Computed values

Compound  System  Functional  Remark  Result
methylated a-SiO2 (SiOCH model) with 2.8 Si-CH3 and 1.4 OH per nm²  reaction phenol → OPh* + H* (by O-H scission, opening one of the surface's Si-O bonds), 1.45 nm² supercell  ωB97M-V//r²SCAN+rVV10  r2SCAN+rVV10 missed its lab check on barriers; one patch of a glass that a learned potential made; the slab may have a lower form  ΔE‡ (from the adsorbed state) 1.24 eV; ETS relative to the separated reactants 0.35 eV
Si(100)(2×1)-F, one F atop each dimer atom  etch step (*Si)2SiF2 + HF(g) → (*Si)SiF3 + *SiH (HF breaking the Si-Si back bond; once the site has reacted with 1 F2), 1.18 nm² surface cell  rev-vdW-DF2//r²SCAN+rVV10  r2SCAN+rVV10 missed its lab check on barriers  ΔE‡ relative to the adsorbed state 1.37 eV; transition state energy with respect to the separated reactants 1.09 eV; reverse activation barrier, Ea,rev 2.23 eV; overall energy barrier (largest energy rise from any state to any later state) 1.37 eV
a-Ta2O5 (4.7 OH/nm²)  reaction O-H* + MoO2Br2 → O-MoO2Br* + HBr, 1.27 nm² supercell  optB88-vdW//r²SCAN+rVV10  r2SCAN+rVV10 missed its lab check on barriers; a lower path may exist; includes a surface proton's move; one patch of a glass that a learned potential made; the slab has a lower form  ΔE‡ (from the adsorbed state) 0.51 eV
hydroxyl-terminated α-Al2O3(0001), 15.3 bridging OH per nm²  reaction O-H* + Si2H6 → O-SiH3* + SiH4 (first ligand exchange), 1.37 nm² surface cell  HSE06-D3(BJ)//r²SCAN+rVV10  r2SCAN+rVV10 missed its lab check on barriers; a lower path may exist  transition-state energy relative to the adsorbed state 1.42 eV; ETS relative to separated reactants 0.91 eV; reverse reaction barrier relative to the adsorbed product state 0.67 eV; overall barrier height, largest energy difference between any state and a later, higher one, counting desorption 1.42 eV
hydroxylated monoclinic HfO2(-111) with 2.3×10¹⁴ cm⁻² terminal and 2.3×10¹⁴ cm⁻² bridging OH groups  reaction O-Hf(NMe2)3* → O-Hf(NMe2)(NMeCH2)* + HNMe2 (hydrogen transfer between ligands; following O-H* + Hf(NMe2)4 → O-Hf(NMe2)3* + HNMe2; the grafted Hf is bonded to two O of the surface), 1.31 nm² surface cell  r²SCAN+rVV10  not checked against measurements  activation energy barrier (Ea) 1.61 eV; reverse reaction barrier relative to the adsorbed product state 0.53 eV; overall barrier height, largest energy difference between any state and a later, higher one, counting desorption 2.35 eV
otherwise H-terminated Ge(001)-(2×1)  reaction SiHCl3(g) → SiHCl2* + Cl* (dissociative adsorption; SiHCl2 goes to the Ge atom and Cl to the Si atom) at the two atoms of one dimer (bare Ge and bare Si), 2.56 nm² surface cell  RPBE//r²SCAN+rVV10  r2SCAN+rVV10 missed its lab check on barriers  transition-state energy relative to the adsorbed state 0.17 eV; ETS relative to separated reactants 0.55 eV; barrier for the reverse reaction 1.67 eV; overall activation energy, largest rise from any state to a later one 0.55 eV
Cu(111) clean surface  reaction aniline → NHPh* + H* (dissociative adsorption), 0.88 nm² surface cell  rev-vdW-DF2//r²SCAN+rVV10  r2SCAN+rVV10 missed its lab check on barriers  transition-state energy relative to the adsorbed state 1.39 eV; ETS relative to separated reactants 0.54 eV; barrier for the reverse reaction 0.59 eV; overall activation energy, largest rise from any state to a later one 1.39 eV
β-Si3N4(0001) with 6.0 NH2 and 6.0 NH per nm²  reaction N-SiH3* + NH2 → N-SiH2* + NH3 (hydrogen abstraction by a radical; following N-H* + SiH3(NiPr2) → N-SiH3* + HNiPr2; the grafted Si is bonded to one NH of the surface), 1.50 nm² cell  rev-vdW-DF2//r²SCAN+rVV10  not checked against measurements  transition-state energy above the adsorbed reactants -0.06 eV; TS energy relative to isolated reactants -0.25 eV; reverse barrier height measured from the adsorbed product state 0.96 eV; largest energy rise from any state to any later state along the reaction coordinate, including product desorption 0.19 eV
AlN(0001) with θ(NH2) = 0.75 and θ(NH3) = 0.25 per top-layer Al atom  reaction Ru(chd)(CO)3 → Ru(chd)(CO)2* + CO (Ru(chd)(CO)3 = tricarbonyl(1,3-cyclohexadiene)ruthenium), 1.00 nm² supercell  HSE06-D3(BJ)//r²SCAN+rVV10  r2SCAN+rVV10 missed its lab check on barriers; the polar slab has an unscreened field  ΔE‡ (from the adsorbed state) 1.96 eV; ETS relative to the separated reactants 1.33 eV
m-ZrO2(-111) hydroxylated with 4.5 bridging OH nm⁻²  reaction C4H12NOSi* + H2 → C4H13NOSi + H* at a full inhibitor layer of bis(dimethylamino)dimethylsilane (bound by SiMe2(NMe2)2 + H* → SiC4H12N* + C2H7N; 2.3 per nm²), 1.33 nm² supercell  ωB97M-V//r²SCAN+rVV10  r2SCAN+rVV10 missed its lab check on layers' densities and losses; a higher saddle may lie on the way  ΔE‡ (from the adsorbed state) 1.98 eV; ETS relative to the separated reactants 1.79 eV
otherwise H-terminated Ge(001)-(2×1)  reaction Ge2H6(g) → GeH3* + GeH3* (dissociative adsorption) at the two atoms of one dimer (bare Ge and bare Ge), 2.56 nm² surface cell  r²SCAN+rVV10  this method missed its lab check on barriers  transition-state energy relative to the adsorbed state 0.92 eV; ETS relative to separated reactants 0.38 eV; overall activation energy, largest rise from any state to a later one 0.92 eV
clean Pd(111) surface  etch step HF(g) → F (on 3 Pd) + H (on 3 Pd) (HF breaking its H-F bond), 1.05 nm² surface cell  r²SCAN+rVV10  not checked against measurements; r2SCAN+rVV10's magnetism here may be an artefact  ΔE‡ relative to the adsorbed state 0.82 eV; transition state energy with respect to the separated reactants 0.55 eV; reverse activation barrier, Ea,rev 0.88 eV; overall energy barrier (largest energy rise from any state to any later state) 0.82 eV